Calculated properties

Q: What does r2SCAN give for monoclinic silicon pyrophosphate in C2/c, monoclinic?
A: The energy of formation is -2.47 eV/atom.

Q: What does r2SCAN give for tetragonal Co2IrSb in I-4m2, tetragonal?
A: The shear modulus is 64 GPa and the Young's modulus is 174 GPa.

Task: estimate the r2SCAN result for orthorhombic Al3B in Cmcm, orthorhombic.
Answer: energy of formation 0.13 eV/atom

Task: estimate the r2SCAN result for tetragonal Gd3Ni2Pb in I4cm, tetragonal (remark: the magnetic order is undecided).
Answer: net moment 0.00 μB/atom

Task: estimate the r²SCAN+rVV10 result for monoclinic CuFe2GeC2O4F12 in C2/m, monoclinic.
Answer: volume 12.8 Å³/atom

Q: What does r2SCAN give for tetragonal Ga2MoO6 in P42/mnm, tetragonal?
A: The density is 5.93 g/cm³, the energy above competing phases is 72 meV/atom and the cohesive energy is 5.16 eV/atom.

Q: What does r2SCAN give for monoclinic TiFe3As4 in Pm, monoclinic?
A: The largest atomic moment is 2.79 μB, the magnetisation is 0.00 T, the size of the spin polarisation at Fermi level is 0.00 % and the lead of parallel spins over the best other order is -47 meV per magnetic atom.

Q: What does r²SCAN+U give for Mg4Ni2SiO8 in I4/mmm?
A: The volume is 9.5 Å³/atom.

Q: What does r²SCAN+U give for the (100) surface of La2CuAlO6 in P21/c?
A: The surface energy is 1.25 J/m2.

Q: What does r2SCAN give for cubic Ti2MnIn in Fm-3m, cubic?
A: The energy of formation is -0.07 eV/atom.

Task: estimate the r²SCAN+U result for monoclinic SrLaFeTaO6 in Pc, monoclinic.
Answer: energy to give off O2 6.17 eV per molecule and mass that the first step gives off as O2 1.4 %

Task: estimate the r²SCAN+rVV10 result for triclinic BiB2Se6 in P-1, triclinic.
Answer: energy of formation -0.20 eV/atom

Q: What does r2SCAN give for a (31-1)-oriented surface of monoclinic Sr2DyOsO6 in C2/m, monoclinic?
A: The surface energy is 1.36 J/m2.

Task: estimate the r²SCAN+U result for monoclinic Ba2NiPdO5 in C2/c, monoclinic.
Answer: net moment 0.00 μB/atom

Q: What does BEEF-vdW give for Rb3CaY3Te7 in P3m1?
A: The density is 4.50 g/cm³ and the energy above competing phases is 33 meV/atom.

Task: estimate the r²SCAN0 result for alpha-lithium hexafluoroaluminate.
Answer: net moment 0.00 μB/atom

Q: What does r2SCAN give for monoclinic SrBiNbO5 in Cm, monoclinic?
A: The density is 6.81 g/cm³, the energy above competing phases is 25 meV/atom and the cohesive energy is 5.67 eV/atom.

In the lab, SrCO3 (Pnma) shows a formation enthalpy of -1220.1 kJ/mol (298 K).
Task: estimate the r2SCAN result for strontianite (SrCO3) in Pnma.
Answer: energy of formation -2.46 eV/atom

Q: What does r2SCAN give for a (01-12)-oriented surface of rhombohedral TaMn2Fe6 in R-3, rhombohedral?
A: The surface energy is 2.26 J/m2.

Q: What does r2SCAN give for Co3Au in Pccm?
A: The net moment is 1.45 μB/atom.

Q: What does r2SCAN give for orthorhombic ZnTa2N4 in P212121, orthorhombic?
A: The energy of formation is -1.00 eV/atom.

Task: estimate the r²SCAN+U result for cubic ErMn7O12 in Im-3, cubic.
Answer: density 6.05 g/cm³, energy above competing phases 59 meV/atom and states at Fermi level 0.15 per eV per atom

Task: estimate the r2SCAN result for tetragonal PtSiO4 in I41/a, tetragonal.
Answer: density 8.58 g/cm³, energy above competing phases 102 meV/atom and cohesive energy 5.34 eV/atom

Task: estimate the HSE06+D3 result for K13Cu15Te14 in P3.
Answer: calculated band gap 1.64 eV

Task: estimate the r2SCAN result for tetragonal molybdenum nickel boride.
Answer: net moment 0.00 μB/atom

Task: estimate the HSE06 result for orthorhombic SrLaTiMoO6 in Pmmm, orthorhombic.
Answer: calculated band gap 1.51 eV

Q: What does r2SCAN give for orthorhombic V2Fe4Si5 in Ibam, orthorhombic?
A: The shear modulus is 111 GPa and the Young's modulus is 276 GPa.

Q: What does r²SCAN+U give for monoclinic La3Ni2IrO9 in C2/c, monoclinic?
A: The volume is 12.3 Å³/atom.

Q: What does r²SCAN+rVV10 give for monoclinic HfTa2O7 in P21/c, monoclinic?
A: The calculated band gap is 3.80 eV.

Q: What does PBEsol give for Ti4CrGa14Ge in I4/m (remark: the magnetic order is undecided)?
A: The net moment is 0.06 μB/atom.

Task: estimate the r²SCAN+U result for tetragonal nickel ferrite in P4122, tetragonal.
Answer: calculated least direct gap 2.45 eV

Task: estimate the r2SCAN result for monoclinic CuPd2F6 in P21/c, monoclinic.
Answer: density 5.53 g/cm³, energy above competing phases 38 meV/atom and cohesive energy 3.44 eV/atom